DFT results

We ran DFT (PBEsol) on HfZrSnC (P-3m1) (remark: doubtful) and found that its e-ph resistivity at 300 K (I ∥ ab) is 14.30 μΩ cm, its electron-phonon interaction constant lambda is 0.414 and its electronic mean free path at T = 300 K is 9.549 nm.